HSE06 hybrid DFT run on Ba-Pd-Ag compound Ba6PdAg5 (space group C2/m, #12) finished: DOS within ~0.4 eV of EF = 0.718 states/eV per atom
MVS run on titanium ruthenium aluminum carbide Ti6RuAlC4 (space group P-6m2, #187), Sn-on-Al substitution (Sn_Al), 1 out of 4 finished: DOS within ~0.4 eV of EF = 0.358 states/eV per atom
DFT (PBEsol) run on palladium selenide PdSe (space group P4_2/m, #84), Ga-on-Pd substitution (Ga_Pd) (site 2 of 3), 1 out of 16 finished: DOS within ~0.4 eV of EF = 0.228 states/eV per atom
r2SCAN meta-GGA run on Sc-Mn-Pd compound Sc2MnPd9 (space group P4/mmm, #123) finished: DOS within ~0.4 eV of EF = 0.709 states/eV per atom, spin polarization around the Fermi energy = -2.52 %, maximum atom-resolved spin moment = 4.213 μB
MGGAC run on tantalum tin sulfide TaSn3S8 (space group C2/m, #12), As-on-S substitution (As_S) (site 3 of 4), 1 out of 24 finished: DOS within ~0.4 eV of EF = 0.159 states/eV per atom
AM05 run on zirconium antimonide Zr5Sb3 (space group P6_3/mcm, #193) finished: DOS within ~0.4 eV of EF = 0.878 states/eV per atom
DFT (PBEsol) run on SrRu2GeP (space group I4mm, #107), neutral O interstitial (O_i), 25-atom host supercell finished: DOS within ~0.4 eV of EF = 0.381 states/eV per atom
r2SCAN meta-GGA run on titanium boride Ti2B3 (space group C2/c, #15), C-on-B substitution (C_B) (site 3 of 3), 1 out of 30 finished: DOS within ~0.4 eV of EF = 0.289 states/eV per atom
r2SCAN meta-GGA run on Pt-Pd-Au compound PtPd6Au (space group P4/mmm, #123), Ir-on-Pt substitution (Ir_Pt), 1 out of 4 finished: DOS within ~0.4 eV of EF = 1.452 states/eV per atom
rev-vdW-DF2 run on PdTe2 (space group P-3m1), W substituting for Pd, 1 in 9 (remark: doubtful: a missing or small moment may come from starting with too little spin, or none) finished: DOS within ~0.4 eV of EF = 0.574 states/eV per atom
r2SCAN meta-GGA run on Ta-Ni compound TaNi2 (space group Fmmm, #69) finished: DOS within ~0.4 eV of EF = 0.429 states/eV per atom
r2SCAN+SOC run on calcium platinum germanide Ca3Pt2Ge3 (space group P2_1/m, #11), neutral Ge vacancy (V_Ge) (9-fold site), 32-atom host supercell finished: DOS within ~0.4 eV of EF = 0.467 states/eV per atom